Computed values

## AlCu2Ti(10-10) slab (P6_3/mmc), 10.6 Å thick film
DFT (r2SCAN) results
mean nearest-neighbour (NN) spacing: 2.456 Å
separation of the film's two opposite outermost atomic planes: 9.193 Å
shortest interatomic contact: 2.361 Å

## Al3CuPd4(110) slab (P4/mmm), 10.7 Å thick film
DFT (r2SCAN) results
mean nearest-neighbour (NN) spacing: 2.550 Å
separation of the film's two opposite outermost atomic planes: 8.659 Å
shortest interatomic contact: 2.468 Å

## CuPd6As(100) slab (I4/mmm), 10.1 Å thick film
DFT (r2SCAN) results
mean nearest-neighbour (NN) spacing: 2.582 Å
separation of the film's two opposite outermost atomic planes: 8.626 Å
shortest interatomic contact: 2.433 Å

## LaPTe(010) slab (Pnma), 6.0 Å thick film
DFT (r2SCAN) results
mean nearest-neighbour (NN) spacing: 2.755 Å
separation of the film's two opposite outermost atomic planes: 4.448 Å
shortest interatomic contact: 2.189 Å